Calculations on a trivalent silicon defect bonded to three oxygen atoms near the SiO2/Si(001) interface in model 2 (2.6 Å into the amorphous SiO2 from interface 1, total charge 0, reaction: Si-H + H2S → Si-SH + H2) with r²SCAN + harmonic transition-state theory (remark: one path at one site in one model; only H's modes are counted; no tunnelling; not checked against measurements) yield a kf,H/kf,D at 125 °C of 2.7, a kf,H/kf,D at 400 °C of 2.0, a kH/kD for the reverse reaction at 125 °C of 1.8 and a kH/kD for the reverse reaction at 400 °C of 1.9.
With r²SCAN + harmonic transition-state theory, we obtain for a Ge dangling bond (backed by two Si and one Ge) near the interface of SiO2 on relaxed Si0.5Ge0.5(001) (0.9 Å into the Si0.5Ge0.5 from interface 1, total charge 0, reaction: Ge-H + HF → Ge-F + H2) (remark: one path at one site in one model; only H's modes are counted; no tunnelling; not checked against measurements) a kf,H/kf,D at 125 °C of 4.0, a kf,H/kf,D at 400 °C of 2.5, a kH/kD for the reverse reaction at 125 °C of 2.7 and a kH/kD for the reverse reaction at 400 °C of 2.2.